GFN1-xTB (tight binding) predicts that InB4N5 (space group I-4) has a Debye temperature from elastic constants of 969.7 K.
DFT-PBEsol gives Mn4Fe3Pd (space group Fmmm) a density of states within about 0.2 eV of the Fermi energy of 1.472 states/eV per atom, a spin polarisation near the Fermi level of 40.16 % and a maximum local spin moment of 2.438 Bohr magnetons.
rMS-RPBEl gives Ca₂HfFeO₆ (space group Fm3̄m, No. 225) a net magnetic moment μ of 0.2 μB/atom.
DFT-PBEsol gives Zr6Pb2O (space group P-3m1) a density of states within about 0.2 eV of the Fermi energy of 0.838 states/eV per atom.
WC predicts that Ba₅CuZn₄ (space group P4/mmm, No. 123) has a formation energy per atom of 0.0 eV atom⁻¹.
LAK predicts that Hf2NbS3Te3 (space group P3m1) has a density of states within about 0.2 eV of the Fermi energy of 0.478 states/eV per atom.
vdW-DF3-opt2 gives VGa (space group Cmcm, No. 63) a volume per atom of 14 A^3/atom.
DFT-HSE06 predicts that Ti2Nb4Mo8AlAg (space group C2/m) (-0.8% uniaxial strain along [100]) has a volume per atom of 16 A^3/atom.